DFT results

| Formula | Symmetry | Case | Theory | Mean outward shift of the defect site's first shell of neighbours [Å] | Largest shift of a host atom [Å] |
|---|---|---|---|---|---|
| TlCoB2O6 | R-3 | neutral B vacancy, 30-atom cell | r2SCAN | 0.128 | 0.248 |
| PtCuAl2 | Fm-3m | neutral Pt vacancy, 32-atom cell | r2SCAN | -0.075 | 0.075 |
| tetragonal Cr5B2Ge | I4/mcm | neutral B monovacancy, 32-atom cell | r2SCAN | -0.040 | 0.105 |
| hexagonal CePt4B | P6/mmm | neutral Ce monovacancy (6-fold site), 36-atom cell | PBEsol | 0.031 | 0.180 |